{"formula": "Lu3O", "sg": "R-3c", "xc": "MACE-MPA-0 (machine-learned potential)", "B_0 [GPa]": 74}
{"formula": "Ni4Ca4Si3Ge", "sg": "R3, rhombohedral", "case": "(0001) plane strained biaxially by +3%", "xc": "DFT (r2SCAN)", "DOS near E_F (about ±0.4 eV) [states/eV per atom]": 0.360, "ΔE vs. the undeformed cell [meV atom⁻¹]": 14.08, "half-trace of the in-plane stress tensor (compression negative) [GPa]": 3.674}
{"formula": "Cd5OSe4", "sg": "I-4m2, tetragonal", "xc": "DFT (LDA)", "directional harmonic mean hole mass ⟨1/m_h*⟩⁻¹ [m₀]": 0.109}
{"formula": "WTa2Al8", "sg": "C2/m", "case": "-1% uniaxial strain along [001]", "xc": "PET-MAD-S 1.6 (machine-learned potential)", "ΔE vs. the undeformed cell [meV atom⁻¹]": 0.816, "longitudinal stress in uniaxial tension (+) or compression (−) [GPa]": -1.821}
{"formula": "Pb3MgSe4", "sg": "P-43m, cubic", "xc": "DD-r2SCANH", "calculated lowest direct bandgap [eV]": 1.767}
{"formula": "Ba2AgAl2O6", "sg": "C2/m", "xc": "DFT (PBEsol)", "optical reflectance for 589 nm light [%]": 12.29, "refractive index at 589 nm": 2.073, "imaginary part of the refractive index at 589 nm": 0.104, "refractive index at 193 nm": 2.064, "imaginary part of the refractive index at 193 nm": 0.833}
{"formula": "CaBaPH", "sg": "P63mc, hexagonal", "xc": "DFT (PBEsol)", "elastic stiffness coefficient c13 [GPa]": 28.22, "elastic stiffness coefficient c33 [GPa]": 37.44, "elastic stiffness coefficient c44 [GPa]": 23.94, "VRH Poisson's ratio": 0.292, "isotropic aggregate V_P [km s⁻¹]": 4.215, "transverse elastic wave velocity in the polycrystal [km s⁻¹]": 2.283}
{"formula": "Pb4CaSrO10", "sg": "P1, triclinic", "xc": "DFT (PBEsol)", "remark": "doubtful", "directional harmonic mean hole mass ⟨1/m_h*⟩⁻¹ [m₀]": 1.730}